When the (101) surface of Er2SnTe [I41/amd] is calculated with r²SCAN+rVV10, the specific surface energy is 0.97 J/m^2.